Calculated properties

formula, space group, functional, enthalpy of formation [eV per atom]
Au1 Lu1 S2, P6₃/mmc, DFT (r2SCAN), -1.46
Zr4N5, I4/m, DFT (r2SCAN), -1.79
Cs2 In7 Sb1, P4̄m2, DFT (r2SCAN), -0.26
Rb2 Te7 Tl12, P6̄, hybrid DFT (HSE06), -0.41